MoW3S4Te2Se2 (Pm, No. 6) | GW (G0W0 from PBE) | theoretical band gap 1.12 eV